At the r2SCAN on HSE06 geometries level, Vac_Ti in rutile (TiO2) (charge 0, spin 1, about C1 symmetry, nucleus: Ti with 6 O at 1.80 to 2.06 Å, 4.04 Å from the atom with the most spin) (remark: the state is in doubt; in a test radical the isotropic part was over 25% off the all-electron value) shows a ⁴⁷Ti isotropic hyperfine coupling constant of -0.47 MHz and a ⁴⁷Ti anisotropic hyperfine coupling b (A∥ = a + 2b) of -0.12 MHz. At the HSE06 level, Ti_i in m-HfO2 (charge +3, spin 1/2, about C1 symmetry, nucleus: Ti with 6 O at 1.89 to 2.67 Å and 2 Hf at 2.57 to 2.69 Å, part of the defect and with the most spin) (remark: transition-metal guests' couplings missed their lab check; much of the isotropic part may be the PAW potential's error; the orbital term is left out, and may be large) shows a ⁴⁷Ti isotropic hyperfine coupling constant of 18.0 MHz. At the r2SCAN on HSE06 geometries level, Ti_i in 4H-SiC (4H polytype, charge 0, spin 1, about Cs symmetry, nucleus: Ti with 6 C at 2.13 to 2.36 Å and 6 Si at 2.20 to 2.46 Å, part of the defect and with the most spin) (remark: transition-metal guests' couplings missed their lab check; the ground state is unsure; much of the isotropic part may be the PAW potential's error; the orbital term is left out, and may be large; in a test radical the isotropic part was over 25% off the all-electron value) shows a ⁴⁷Ti isotropic hyperfine coupling constant of 7.46 MHz. According to HSE06, Vac_Ti in tetragonal SrTiO3 [#140] (charge -3, spin 1/2, about C1 symmetry, nucleus: Ti with 6 O at 1.86 to 2.06 Å, 1.94 Å from the atom with the most spin) (remark: this charge is never the stable one; some of the distortion may be the host's own) has a ⁴⁷Ti isotropic hyperfine coupling constant of 3.96 MHz, a ⁴⁷Ti anisotropic hyperfine coupling b (A∥ = a + 2b) of -0.47 MHz, a CQ(⁴⁷Ti) of 27.4 MHz, an EFG asymmetry parameter η of 0.58, a site spin magnetisation (Voronoi-cell integration) of -0.036 electrons and a PAW-sphere s spin population of the atom of -0.002 electrons.